DFT results

| Formula | Space group | Functional | Magnetization M [μ_B/atom] |
|---|---|---|---|
| Fe₇Rh | No. 229 | r²SCAN | 2.5 |